{"compound": "amorphous Si2N2O with 1.7 NH2, 3.4 OH and 3.4 NH per nm²", "system": "Si3H8 adsorbed, 1.18 nm² cell", "method": "r²SCAN+rVV10", "remark": "one patch of a glass that a learned potential made; the slab has a lower form", "d_min(Si_molecule–O_surface) [angstrom]": 3.11}
{"compound": "amorphous SiO2 surface with an OH density of 4.1 nm⁻²", "system": "SiH4 adsorbed, supercell area of 1.45 nm²", "method": "r²SCAN+rVV10", "remark": "one patch of a glass that a learned potential made; the slab has a lower form", "d_min(Si_molecule–O_surface) [angstrom]": 3.23, "Bader charge of the adsorbate [e]": 0.01}
{"compound": "amorphous Al2O3 surface with an OH density of 7.2 nm⁻²", "system": "trichloro(propyl)silane adsorbed, supercell area of 1.11 nm²", "method": "r²SCAN+rVV10", "remark": "includes a surface proton's move; one patch of a glass that a learned potential made; the slab has a lower form", "d_min(Si_molecule–O_surface) [angstrom]": 1.73, "d_min(Cl_molecule–H_surface) [angstrom]": 2.21, "maximum Si-Cl bond elongation upon adsorption [%]": 16, "Bader charge of the adsorbate [e]": 0.02}